tetragonal PbTiO₃ (P4mm), Sc replacing Ti (ScTi)
functional: r2SCAN
number of singly occupied orbitals in the 0 charge state: 1
number of singly occupied orbitals in the -1 charge state: 0.0

tetragonal Al₂SbAs (P4̄m2), Ge replacing As (GeAs), atomically ordered alloy
functional: r2SCAN+rVV10
number of singly occupied orbitals in the 0 charge state: 1
number of singly occupied orbitals in the -1 charge state: 0.0
on-site magnetic moment of Ge in the 0 charge state, integrated over the PAW sphere: 0.06 μ_B

FeSi-type RuSi (P2₁3), Li interstitial (Liᵢ)
functional: r2SCAN
remark: a lower state may be missing
number of singly occupied orbitals in the +1 charge state: 0.0
number of singly occupied orbitals in the 0 charge state: 1
on-site magnetic moment of Li in the 0 charge state, integrated over the PAW sphere: 0.00 μ_B

cubic InAl₃As₄ (P4̄3m), Zr replacing In (ZrIn), atomically ordered alloy
functional: r2SCAN
number of singly occupied orbitals in the +1 charge state: 0.0
number of singly occupied orbitals in the 0 charge state: 1

HfSiO4 (I41/amd), interstitial Ta
functional: r2SCAN
remark: the spin is unsure; a lower state may be missing
number of singly occupied orbitals in the +5 charge state: 0.0
number of singly occupied orbitals in the +4 charge state: 1
number of singly occupied orbitals in the +2 charge state: 1
number of singly occupied orbitals in the 0 charge state: 1
number of singly occupied orbitals in the -1 charge state: 0.0
number of singly occupied orbitals in the -2 charge state: 1

monoclinic YAl₃N₄ (Cm), Pb replacing Al (PbAl), ordered-alloy cell, site 2a, N coordination number 4, mean interatomic distance to these N atoms 1.96 Å
functional: r2SCAN
number of singly occupied orbitals in the +1 charge state: 0.0
number of singly occupied orbitals in the 0 charge state: 1
number of singly occupied orbitals in the -1 charge state: 0.0
number of singly occupied orbitals in the -2 charge state: 1
on-site magnetic moment of Pb in the 0 charge state, integrated over the PAW sphere: 0.11 μ_B
on-site magnetic moment of Pb in the -2 charge state, integrated over the PAW sphere: 0.19 μ_B

monoclinic BiSbTe₃ (P2/m), Co replacing Bi (CoBi), atomically ordered alloy
functional: r2SCAN+rVV10
number of singly occupied orbitals in the -1 charge state: 3
number of singly occupied orbitals in the -2 charge state: 2
on-site magnetic moment of Co in the -1 charge state, integrated over the PAW sphere: 2.35 μ_B
on-site magnetic moment of Co in the -2 charge state, integrated over the PAW sphere: 1.85 μ_B